Calculated properties

According to r2SCAN, Zr5NiRu4 [P4/mmm] has a ρλ along the worst axis of 29.7 ×10⁻¹⁶ Ω m².

At the r2SCAN level, HfZr2C2 [Immm] (remark: metallic, and in good metals electrons carry most of the heat) shows a bulk-to-shear modulus ratio of 1.51, a vl of 6.25 km/s, a speed of sound (transverse waves) of 3.71 km/s, an average sound velocity of 4.11 km/s, a Debye temperature (ΘD) of 491 K and a minimum lattice thermal conductivity of 1.2 W/m-K.

At the r2SCAN level, HfTiPdCu [P4mm] shows a wavelength of the dip in R(λ) of 650 nm and a reflectivity at the dip wavelength of 50 %.

According to r2SCAN, La4PtGa12 [Im-3m] has a zz component of the La electric-field-gradient tensor in its principal axis system of 7.21 ×10²¹ V/m², an asymmetry parameter of the electric field gradient at La of 0.00, an abs(CQ) for La of 35.9 MHz, a highest NQR transition frequency for La of 7.70 MHz and a zz component of the Pt electric-field-gradient tensor in its principal axis system of 0.00 ×10²¹ V/m².

According to r²SCAN+U, Sr2Cr(CO3)F5 [P2_1/c] has an average QTAIM charge of Sr of 1.74 e, an average QTAIM charge of Cr of 2.02 e, an average QTAIM charge of C of 2.36 e, an average QTAIM charge of O of -1.31 e and an average QTAIM charge of F of -0.78 e.

At the r2SCAN level, BaRh2Ga2 [I4/mmm] shows an intensity reflection coefficient at 450 nm of 51 %, an intensity reflection coefficient at 550 nm of 47 %, an intensity reflection coefficient at 633 nm of 55 % and an intensity reflection coefficient at 650 nm of 55 %.

At the r²SCAN+rVV10 level, Ca4Se3S [P4/mmm] shows an electron effective mass for density of states calculations of 0.95 m_e, a conduction band effective density of states Nc at 300 K of 2.3e+19 cm^-3, an energy separation between the two lowest conduction bands of 0.00 eV, an effective mass of holes of 0.75 m_e, a density of states effective mass of holes of 1.2 m_e and a 300 K effective density of valence-band states NV of 3.5e+19 cm^-3.

According to r²SCAN shifted to the HSE06 gap, filled skutterudite ThRu4P12 has a refractive index extrapolated to infinite wavelength of 4.08, an electronic dielectric constant of 16.7, a refractive index at 589 nm of 5.34, a direct-transition absorption onset at α = 1 × 10⁴ cm⁻¹ of 1.73 eV, a calculated absorption onset relative to the band gap of 1.35 eV and a direct-transition absorption onset at α = 10 × 10⁴ cm⁻¹ of 2.07 eV.